Calculated properties

* the reaction Al(N(CH3)2)(dmap)* → Al(N(CH3)2)* + dmap* on Al-terminated θ-CuAl2(001), dmap: 1-dimethylamino-2-propoxide: rev-vdW-DF2 breaking Al-O bond distance at the TS 2.92 Å, imaginary frequency of the transition state (magnitude, rigid slab) 87 cm⁻¹, Q$_{ads}$^TS (Bader, net) -1.30 e, zero-point vibrational energy correction to the forward reaction barrier -0.06 eV
* reaction Al(dmap)(CH3)* → Al(CH3)* + dmap* on Cu(111), dmap: 1-dimethylamino-2-propoxide: rev-vdW-DF2 (remark: the saddle has no imaginary mode on a rigid slab; DFT didn't follow the whole path) breaking Al-O bond distance at the TS 2.90 Å, Q$_{ads}$^TS (Bader, net) 0.36 e, zero-point vibrational energy correction to the forward reaction barrier -0.04 eV
* reaction Al(hfac)(CH3)* → Al(CH3)* + hfac* on Rh(211), hfac: hexafluoroacetylacetonate: rev-vdW-DF2 breaking Al-O bond distance at the TS 2.54 Å, imaginary frequency of the transition state (magnitude, rigid slab) 114 cm⁻¹, Q$_{ads}$^TS (Bader, net) 0.22 e, zero-point vibrational energy correction to the forward reaction barrier -0.03 eV
* the reaction AlO* → Al* + O* on Ru(0001): rev-vdW-DF2 breaking Al-O bond distance at the TS 2.34 Å, imaginary frequency of the transition state (magnitude, rigid slab) 157 cm⁻¹, Q$_{ads}$^TS (Bader, net) 0.08 e, zero-point vibrational energy correction to the forward reaction barrier -0.01 eV
* reaction Al(N(CH3)2)2(CH3O)* → Al(N(CH3)2)2* + CH3O* on Al-terminated Al3Ta(110): rev-vdW-DF2 breaking Al-O bond distance at the TS 2.41 Å, imaginary frequency of the transition state (magnitude, rigid slab) 23 cm⁻¹, zero-point vibrational energy correction to the forward reaction barrier -0.06 eV
* reaction Al(CH3CH(CH3)O)(N(CH3)2)2* → Al(N(CH3)2)2* + CH3CH(CH3)O* on Al-terminated Al3Ti(110): rev-vdW-DF2 breaking Al-O bond distance at the TS 2.85 Å, imaginary frequency of the transition state (magnitude, rigid slab) 159 cm⁻¹, zero-point vibrational energy correction to the forward reaction barrier -0.04 eV